{"formula": "hexagonal CaCuP", "sg": "P63/mmc, no. 194", "xc": "r2SCAN+rVV10, for the best-conducting or the mean polarisation", "interband onset energy (interband ε₂ = 1, best-conducting or average polarisation) [eV]": 1.80}
{"formula": "rhombohedral CNNa2", "sg": "R3m, no. 160", "xc": "r2SCAN+rVV10, for the best-conducting or the mean polarisation", "interband onset energy (interband ε₂ = 1, best-conducting or average polarisation) [eV]": 1.14, "ħω_p of the lowest plasmon (most conductive polarisation or polarisation average) [eV]": 3.09}
{"formula": "tetragonal BaNb5O8", "sg": "P4/m, no. 83", "xc": "r2SCAN, for the best-conducting or the mean polarisation", "interband onset energy (interband ε₂ = 1, best-conducting or average polarisation) [eV]": 0.60}
{"formula": "trigonal Mo3S10Ti2", "sg": "P3m1, no. 156", "xc": "r2SCAN, for the best-conducting or the mean polarisation", "interband onset energy (interband ε₂ = 1, best-conducting or average polarisation) [eV]": 0.79}
{"formula": "LiIn3Bi", "sg": "R3m", "xc": "r2SCAN+rVV10, for the best-conducting or the mean polarisation", "interband onset energy (interband ε₂ = 1, best-conducting or average polarisation) [eV]": 0.52}
{"formula": "rhombohedral F6Hg3O2Sb", "sg": "R-3m, no. 166", "xc": "r2SCAN+rVV10, for the best-conducting or the mean polarisation", "interband onset energy (interband ε₂ = 1, best-conducting or average polarisation) [eV]": 3.94, "ħω_p of the lowest plasmon (most conductive polarisation or polarisation average) [eV]": 1.69}
{"formula": "monoclinic CClY", "sg": "C2/m, no. 12", "xc": "r2SCAN+rVV10, for the best-conducting or the mean polarisation", "interband onset energy (interband ε₂ = 1, best-conducting or average polarisation) [eV]": 1.95, "ħω_p of the lowest plasmon (most conductive polarisation or polarisation average) [eV]": 1.28}